- ScPb (space group Pnma): SCAN average DOS within approximately ±0.4 eV of the Fermi level 0.629 states/eV per atom